Simulation summary

cubic Ni₂AlO₄(100) (Fd3̄m) by r2SCAN meta-GGA → E_surf 1.20 J m-2
ScO(OH) (R-3m) by G0W0@r²SCAN → calculated spin-orbit-corrected G0W0 minimum direct gap 7.00 eV, calculated G0W0+SOC direct–fundamental gap difference 0.11 eV
tetragonal Ba₄Sr₃LaO₈ (I4/mmm) by r²SCAN+rVV10 → shear modulus G 46 GPa, Young's modulus (Y) 118 GPa
orthorhombic BaLa₂O₄(101) (Pnma) by r2SCAN meta-GGA → E_surf 0.88 J m-2
Ti6Sn2O (P-3m1), (0001) surface by r2SCAN meta-GGA → work function 4.25 eV
monoclinic La₃WO₇ (P2₁/m) by r²SCAN+U → maximum local magnetic moment 0.41 μ_B, magnetization 0.00 T, energetic preference for ferromagnetism over the lowest-lying alternative ordering -48 meV per magnetic atom
monoclinic Ge₅SeS₄ (Cm) by r2SCAN meta-GGA → calculated band gap E_g 1.39 eV
rhombohedral Mg₈Hg₇RhSe₈S₈ (R3m) by r²SCAN+rVV10 → shear modulus G 16 GPa, Young's modulus (Y) 43 GPa